Calculated properties

With LDA, we obtain for tetragonal Ga2Sb3Tl (No. 119) a formation energy of 0.0 eV per atom.
With LDA, we obtain for monoclinic PbSn (No. 13) a formation energy of 0.0 eV per atom.
With r²SCAN+rVV10, we obtain for monoclinic AlGa4In3P8 (No. 6) a formation energy of -0.5 eV per atom.
With GGA-PBEsol, we obtain for Au2Cu2In3Sn (Pmm2) (remark: doubtful: it includes the strain energy of another functional's geometry) a formation energy of -0.1 eV per atom.
With r²SCAN+D3(BJ), we obtain for orthorhombic Mo2ReS8Ta (No. 25) a formation energy of -1.1 eV per atom.
Calculations on orthorhombic As4KMn4Rb (No. 65) with GGA-PBE yield a formation energy of -0.3 eV per atom.
Calculations on monoclinic Ge4O8SnW (No. 10) with LAK (remark: doubtful: it includes the strain energy of another functional's geometry) yield a formation energy of -1.4 eV per atom.
Calculations on Mg2SnGeO6 (R3) with r²SCAN (remark: doubtful: it includes the strain energy of another functional's geometry) yield a formation energy of -2.3 eV per atom.
Calculations on rhombohedral AsO3Tl3 (No. 160) with SevenNet-l3i5 (machine-learned potential) yield a formation energy of -0.9 eV per atom.
Calculations on Mg2PbSbBr3 (P4/mmm) with LDA yield a formation energy of -1.0 eV per atom.
Calculations on monoclinic Se4V (No. 15) with rev-vdW-DF2 yield a formation energy of -0.4 eV per atom.
With PET-OMAD-S (machine-learned potential), we obtain for BaInAs (P63/mmc) a formation energy of -0.6 eV per atom.
Calculations on monoclinic Si5TaW3 (No. 8) with r²SCAN yield a formation energy of -0.2 eV per atom.
With r²SCAN, we obtain for tetragonal GeO8SnZr2 (No. 121) a formation energy of -2.7 eV per atom.
Calculations on orthorhombic B2N3Sb (No. 63) with rev-vdW-DF2 yield a formation energy of -0.2 eV per atom.
Calculations on orthorhombic Cu2InKO4 (No. 38) with PBE+D3 yield a formation energy of -0.8 eV per atom.